First-principles data

Calculations on N2O adsorbed on a free monolayer of MoS2, with one top S in 16 missing (coverage 0.72 per nm², intact) with r2SCAN+rVV10 (remark: not checked against measurements; at best metastable, as a reacted form is lower in r2SCAN+rVV10) yield an adsorption energy (negative if bound) of -1.93 eV. Calculations on AsH3 on clean W(110) (adsorbed without dissociation, 0.88/nm²) with r2SCAN+rVV10 (remark: this method missed its lab check; at best metastable, as a reacted form is lower in r2SCAN+rVV10) yield an adsorption energy (negative if bound) of -1.26 eV.